First-principles data

reaction ScBr* → Sc* + Br* on Al/Sc-terminated Al3Sc(111) precovered with 12.1 N per nm², surface cell area 1.16 nm² by rev-vdW-DF2 (remark: the layer has a lower arrangement that the search missed; the barrier may be too high, as the path starts above the reactants' lowest state; the saddle has no imaginary mode on a rigid slab; the surface itself rearranges; the layer rearranges into a higher form than its reference, and a lower one may exist; may include a further rebuilding of the surface) → Sc-Br separation at the saddle point for the dissociating bond 4.22 angstrom, zero-point energy correction to the forward activation energy -0.01 eV